Computed values

r²SCAN+rVV10 run on Si(111), with one Cl on each top Si atom, etch step (*Si)2SiCl2 + Cl(g) → (*Si)SiCl3 + *Si• (Cl• breaking the Si-Si back bond; once the site has reacted with 1 Cl2), 1.15 nm² cell (remark: an adsorbed atom starts beneath the surface; includes the strain of a crowded layer; its electronic state is in doubt; other bonds change too; without the halogen atom's spin-orbit coupling) finished: zero-point correction to the reaction energy (from the separated reactants to the product) = 0.00 eV
r²SCAN+rVV10 run on (100)-(2×1) Si0.5Ge0.5 with one H on each dimer atom, etch step F2(g) → F (on a further Si) + F (on the site's own Si and its neighbour Ge), with the surface's Si-Ge (the named bond) parted (the first reaction of F2 near the Si-Ge dimer bond of (*Ge)(*GeH)(*Si)SiH), at a site where one Si atom starts bonded to H at 1.49, Si at 2.36, Ge at 2.40, Ge at 2.45 Å, 1.22 nm² cell (remark: one random arrangement of the alloy) finished: zero-point correction to the reaction energy (from the separated reactants to the product) = 0.06 eV